When a Mo atom (in C4H13MoN2O; bonded to 2 N and O, and to O of the surface) of the adsorbed product of the step O-Mo(NMe2)3* + H2O → O-Mo(NMe2)2(OH)* + HNMe2 (earlier: Mo(NMe2)4 binds at O-H and loses NMe2 as HNMe2) on low-cristobalite SiO2 (101) facet terminated by single silanols at 4.9/nm² (coverage 0.61 per nm²) is calculated with r2SCAN ΔSCF on r2SCAN+rVV10 geometries (remark: its lab check passed, but had no case like this; not fully relaxed in its magnetic state; its calibration, in a metal, may not carry over; the product may have lower forms; less sure for a transition metal in a compound), the Mo 3d5/2 BE (vs. E_vac of the adsorbate-free surface, one-point calibration to experiment) is 235.08 eV.
We ran r2SCAN+rVV10 on the NH2/amorphous Al2O3 adsorption system with a bare substrate (coverage 0.90 per nm², intact) (remark: not checked against measurements; one small patch, and a learned potential made the glass) and found that its adsorption energy, negative when adsorption is favourable is -1.72 eV.